Computed values

With PET-OMat-S (machine-learned potential), we obtain for monoclinic Ca3Mg3Ag5Au in #8 a polycrystalline shear wave velocity of 1.747 km/s and a Debye characteristic temperature from elastic data of 203.9 K.

With DFT (PBEsol), we obtain for Cu3Ni3Sn2 in Fmmm a polycrystalline shear wave velocity of 2.376 km/s and a Debye characteristic temperature from elastic data of 337.9 K.

Calculations on orthorhombic La4O4TeS in #65 with PET-OMAD-S (machine-learned potential) yield a polycrystalline shear wave velocity of 2.221 km/s and a Debye characteristic temperature from elastic data of 270.2 K.

With PET-MAD-S 1.6 (machine-learned potential), we obtain for orthorhombic In6PSb5 in #21 a polycrystalline shear wave velocity of 1.974 km/s and a Debye characteristic temperature from elastic data of 204.1 K.

With DFT (PBEsol), we obtain for monoclinic MgGeO3 in #12 a polycrystalline shear wave velocity of 3.973 km/s and a Debye characteristic temperature from elastic data of 593.1 K. Experimentally, MgGeO3 (ilmenite structure, R-3) has a transverse speed of sound of 4.21 km/s (polycrystal).

With r2SCAN meta-GGA, we obtain for tetragonal TiVRu2 in #123 a polycrystalline shear wave velocity of 3.488 km/s and a Debye characteristic temperature from elastic data of 483.1 K.

With PET-MAD-S 1.6 (machine-learned potential), we obtain for V2TaWGe8 in P-1 a polycrystalline shear wave velocity of 3.596 km/s and a Debye characteristic temperature from elastic data of 478.1 K.

Calculations on tetragonal PdPtNi2 in #123 with HSE06 hybrid DFT yield a polycrystalline shear wave velocity of 2.057 km/s and a Debye characteristic temperature from elastic data of 289.1 K.

With PET-OMAD-S (machine-learned potential), we obtain for tetragonal Mg2Cu2SnSb in #115 a polycrystalline shear wave velocity of 2.549 km/s and a Debye characteristic temperature from elastic data of 314.2 K.

With DFT (PBEsol), we obtain for BaLaCoO4 in I4mm a polycrystalline shear wave velocity of 2.890 km/s and a Debye characteristic temperature from elastic data of 400.9 K.

With DFT (PBEsol), we obtain for rhombohedral In4Al3N7 in #160 a polycrystalline shear wave velocity of 3.447 km/s and a Debye characteristic temperature from elastic data of 484.9 K.

Calculations on monoclinic Y4HfZrN6 in #12 with MACE-MPA-0 (machine-learned potential) yield a polycrystalline shear wave velocity of 4.240 km/s and a Debye characteristic temperature from elastic data of 583.7 K.

Calculations on Ra4S3O in C2/m with DFT (PBEsol) yield a polycrystalline shear wave velocity of 1.573 km/s, a Debye characteristic temperature from elastic data of 167.7 K and a hole effective mass m_h* harmonically averaged over directions of 0.460 m_e.

With DFT (PBEsol), we obtain for monoclinic CuBTeSe in #9 a polycrystalline shear wave velocity of 2.779 km/s and a Debye characteristic temperature from elastic data of 346.2 K.

With PET-OMat-S (machine-learned potential), we obtain for W2Mo2SiGe7 in I4mm a polycrystalline shear wave velocity of 3.584 km/s and a Debye characteristic temperature from elastic data of 475.1 K.

Calculations on K2CaHfS4 in P2/m with optB86b-vdW yield a polycrystalline shear wave velocity of 2.917 km/s and a Debye characteristic temperature from elastic data of 333.0 K.

Calculations on monoclinic Mg2Cd2S3Se in #8 with PET-OMAD-S (machine-learned potential) yield a polycrystalline shear wave velocity of 2.007 km/s and a Debye characteristic temperature from elastic data of 232.2 K.

With r2SCAN meta-GGA, we obtain for monoclinic ordered Mg0.5Cd0.5Se in #8 a polycrystalline shear wave velocity of 1.900 km/s and a Debye characteristic temperature from elastic data of 210.9 K.

With DFT (PBEsol), we obtain for monoclinic HgIn2PbBr4 in #12 a polycrystalline shear wave velocity of 1.128 km/s and a Debye characteristic temperature from elastic data of 119.5 K.

With DFT (PBEsol), we obtain for tetragonal Cs2FeF5 in #123 a polycrystalline shear wave velocity of 1.797 km/s and a Debye characteristic temperature from elastic data of 214.6 K.

With DFT (PBEsol), we obtain for monoclinic Ra4Sr2Se3S3 in #5 a polycrystalline shear wave velocity of 2.018 km/s and a Debye characteristic temperature from elastic data of 206.7 K.

Calculations on orthorhombic La2PtGe in #38 with HSE06 hybrid DFT yield a polycrystalline shear wave velocity of 1.838 km/s and a Debye characteristic temperature from elastic data of 205.8 K.

Calculations on rhombohedral Ir3PtRh4 in #166 with HSE06 hybrid DFT yield a polycrystalline shear wave velocity of 3.235 km/s and a Debye characteristic temperature from elastic data of 445.9 K.

With DFT (PBEsol), we obtain for orthorhombic Nb2VAlN2 in #44 a polycrystalline shear wave velocity of 3.762 km/s and a Debye characteristic temperature from elastic data of 542.3 K.

With PET-OMAD-S+D3(BJ) (machine-learned potential), we obtain for triclinic ordered Ag2Te0.25Se0.75 in #1 (remark: doubtful: it relaxed to a cell whose proportions differ from the given one's by over 8%) a polycrystalline shear wave velocity of 1.361 km/s and a Debye characteristic temperature from elastic data of 173.2 K.

Calculations on tetragonal LuInP2O8 in #119 with PET-OMAD-S (machine-learned potential) yield a polycrystalline shear wave velocity of 3.311 km/s and a Debye characteristic temperature from elastic data of 487.9 K.

Calculations on orthorhombic Y2Zn4Al3Ga in #21 with MACE-MPA-0 (machine-learned potential) yield a polycrystalline shear wave velocity of 3.075 km/s and a Debye characteristic temperature from elastic data of 384.2 K.

With DFT (PBEsol), we obtain for monoclinic In2H2O2SeS in #6 a polycrystalline shear wave velocity of 1.748 km/s and a Debye characteristic temperature from elastic data of 231.6 K.

Calculations on FrRuCl2F4 in P-1 with r2SCAN meta-GGA (remark: not the ground state) yield a polycrystalline shear wave velocity of 1.141 km/s and a Debye characteristic temperature from elastic data of 134.3 K.

Calculations on tetragonal LuSc3Zn2In2 in #107 with PET-OMAD-S (machine-learned potential) yield a polycrystalline shear wave velocity of 2.211 km/s and a Debye characteristic temperature from elastic data of 269.2 K.

Calculations on tetragonal HfZrGe2O8 in #82 with DFT (PBEsol) yield a polycrystalline shear wave velocity of 3.623 km/s and a Debye characteristic temperature from elastic data of 555.0 K.

Calculations on Mo3SiGe5 in C2 with MACE-MPA-0 (machine-learned potential) yield a polycrystalline shear wave velocity of 3.658 km/s and a Debye characteristic temperature from elastic data of 489.3 K.